r2SCAN gives Zr2GeTe (P63/mmc) a formation energy of -1.0 eV/atom.
HSE06 gives AgIn2AsS2 (I-4m2) a net magnetic moment of 0.0 μB/atom.